Calculated properties

Crystal  Case  Theory  Remark  Quadrupole coupling C_Q of ⁶⁷Zn [MHz]
low-density amorphous InGaZnO4 (4.75 g/cm³)  Zn atom (bonded to 4 O at 1.88 to 2.05 Å), pristine, quenched model 4  LAK on r²SCAN geometries  such values missed their lab check; a learned potential made the glass  -16.6